AFQMC on cohesion (against r2SCAN) run on SrCaS2 (Pmmn, No. 59) finished: change in cohesive energy on going from DFT to auxiliary-field QMC = -0.04 eV per atom
AFQMC on cohesion (against r2SCAN) run on CuBS2 (Pmc2_1, No. 26) finished: change in cohesive energy on going from DFT to auxiliary-field QMC = -0.03 eV per atom
AFQMC on cohesion (against r2SCAN) run on Li3SrCuS3 (R3m, No. 160) finished: change in cohesive energy on going from DFT to auxiliary-field QMC = -0.01 eV per atom
AFQMC on cohesion (against r2SCAN) run on NaBaHgSb (P4/nmm, No. 129) finished: change in cohesive energy on going from DFT to auxiliary-field QMC = -0.01 eV per atom
AFQMC on cohesion (against r2SCAN) run on MgZnO2 (P3m1, No. 156) finished: change in cohesive energy on going from DFT to auxiliary-field QMC = -0.02 eV per atom
AFQMC on cohesion (against r2SCAN+rVV10) run on MgAl2Se4 (I-4, No. 82) finished: change in cohesive energy on going from DFT to auxiliary-field QMC = -0.07 eV per atom
AFQMC on cohesion (against r2SCAN) run on SiOF2 (Ama2, No. 40) finished: change in cohesive energy on going from DFT to auxiliary-field QMC = -0.01 eV per atom
AFQMC on cohesion (against r2SCAN) run on fergusonite YNbO4 (C2/c, No. 15) finished: change in cohesive energy on going from DFT to auxiliary-field QMC = 0.09 eV per atom
AFQMC on cohesion (against r2SCAN) run on Mg3ZnO4 (Pm-3m) finished: change in cohesive energy on going from DFT to auxiliary-field QMC = -0.05 eV per atom
AFQMC on cohesion (against r2SCAN) run on CaBe2P2 (P-3m1) finished: change in cohesive energy on going from DFT to auxiliary-field QMC = -0.10 eV per atom
AFQMC on cohesion (against r2SCAN) run on LiAsN2 (I-42d, No. 122) finished: change in cohesive energy on going from DFT to auxiliary-field QMC = 0.11 eV per atom
AFQMC on cohesion (against r2SCAN) run on Al2ZrO5 (Cmcm, No. 63) finished: change in cohesive energy on going from DFT to auxiliary-field QMC = 0.01 eV per atom
AFQMC on cohesion (against r2SCAN) run on rock-salt CaO (Fm-3m, No. 225) finished: change in cohesive energy on going from DFT to auxiliary-field QMC = -0.16 eV per atom
AFQMC on cohesion (against r2SCAN) run on ilmenite-type MgGeO3 (R-3) finished: change in cohesive energy on going from DFT to auxiliary-field QMC = 0.01 eV per atom
AFQMC on cohesion (against r2SCAN) run on zinc-blende AlP finished: change in cohesive energy on going from DFT to auxiliary-field QMC = 0.08 eV per atom
AFQMC on cohesion (against r2SCAN) run on CdZnO2 (P-4m2) finished: change in cohesive energy on going from DFT to auxiliary-field QMC = -0.03 eV per atom
AFQMC on cohesion (against r2SCAN) run on chalcopyrite NaPN2 (I-42d, No. 122) finished: change in cohesive energy on going from DFT to auxiliary-field QMC = 0.03 eV per atom
AFQMC on cohesion (against r2SCAN) run on Zn2AsN3 (Imm2, No. 44) finished: change in cohesive energy on going from DFT to auxiliary-field QMC = 0.06 eV per atom
AFQMC on cohesion (against r2SCAN) run on Li3CuBeS3 (Cm) finished: change in cohesive energy on going from DFT to auxiliary-field QMC = 0.04 eV per atom
AFQMC on cohesion (against r2SCAN+rVV10) run on AgSbTeSe (P3m1) finished: change in cohesive energy on going from DFT to auxiliary-field QMC = -0.12 eV per atom
AFQMC on cohesion (against r2SCAN+rVV10) run on NaMoAsS (R3m, No. 160) finished: change in cohesive energy on going from DFT to auxiliary-field QMC = 0.16 eV per atom
AFQMC on cohesion (against r2SCAN) run on K4CdAsP (R3m) finished: change in cohesive energy on going from DFT to auxiliary-field QMC = -0.03 eV per atom
AFQMC on cohesion (against r2SCAN) run on GaNbO4 (C2/m, No. 12) finished: change in cohesive energy on going from DFT to auxiliary-field QMC = 0.01 eV per atom
AFQMC on cohesion (against r2SCAN+rVV10) run on GeSi (Pmma, No. 51) finished: change in cohesive energy on going from DFT to auxiliary-field QMC = -0.03 eV per atom
AFQMC on cohesion (against r2SCAN) run on Mg3HgO4 (Pmn21) finished: change in cohesive energy on going from DFT to auxiliary-field QMC = -0.03 eV per atom
AFQMC on cohesion (against r2SCAN+rVV10) run on Li2BeGeO4 (Pc, No. 7) finished: change in cohesive energy on going from DFT to auxiliary-field QMC = -0.07 eV per atom
AFQMC on cohesion (against r2SCAN) run on TeSeO4 (Ima2, No. 46) finished: change in cohesive energy on going from DFT to auxiliary-field QMC = -0.04 eV per atom
AFQMC on cohesion (against r2SCAN) run on AuGaSe2 (C2, No. 5) finished: change in cohesive energy on going from DFT to auxiliary-field QMC = 0.06 eV per atom
AFQMC on cohesion (against r2SCAN) run on AlBO3 (C2/c) finished: change in cohesive energy on going from DFT to auxiliary-field QMC = -0.03 eV per atom
AFQMC on cohesion (against r2SCAN+rVV10) run on Na2AuAs (Cmcm, No. 63) finished: change in cohesive energy on going from DFT to auxiliary-field QMC = -0.14 eV per atom
AFQMC on cohesion (against r2SCAN) run on Ge2O3(TeO3) (P31m) finished: change in cohesive energy on going from DFT to auxiliary-field QMC = -0.01 eV per atom
AFQMC on cohesion (against r2SCAN) run on Li2AlBO4 (I-4, No. 82) finished: change in cohesive energy on going from DFT to auxiliary-field QMC = 0.01 eV per atom